First-principles data

| formula | symmetry | system | functional | largest local d moment surviving at long times in the paramagnet [μ_B] | max. d-shell μ_inst [μ_B] |
|---|---|---|---|---|---|
| Co4PtNi3 | R3m | Mn_Co (site 2 of 4), 25% Mn doping | PBEsol+DMFT | 3.187 | 3.446 |
| VCoAs | - | thin (110)-oriented layer, thickness t ≈ 8 Å (ordered-cell indices) | PBEsol+DMFT | 0.841 | 2.117 |